Calculated properties

bare Co(0001), surface Co atom (bonded to 9 Co, and to 2 C of the adsorbate; 0.2 Å above the adsorbate-free surface's top heavy atom) beside intact adsorbed Mo(C6H6)2, coverage 1.19 per nm² by r2SCAN ΔSCF on r2SCAN+rVV10 geometries (remark: its lab check passed, but had no case like this; partly dissociated, with a bond stretched by over 18%; about the mean of a spin-split line) => ΔBE(Co 2p3/2) vs. the substrate peak -0.11 eV, initial-state contribution to the Co 2p3/2 core-level shift relative to the substrate peak -0.09 eV, final-state (screening) contribution to the Co 2p3/2 binding energy shift from the substrate line -0.02 eV